DFT results

cassiterite (SnO2), Ca substituting for Sn, charge 0, spin 1, about C2v symmetry, nucleus: Sn with 6 O at 2.00 to 2.13 Å, 2.13 Å from the atom with the most spin, mean of 2 alike by HSE06 (remark: the isotropic part lacks core polarization) -> A(¹¹⁹Sn) principal value (smallest in magnitude) 70.5 MHz, intermediate-magnitude principal value of the ¹¹⁹Sn hyperfine tensor 72.6 MHz, principal ¹¹⁹Sn hyperfine coupling constant of largest magnitude 79.4 MHz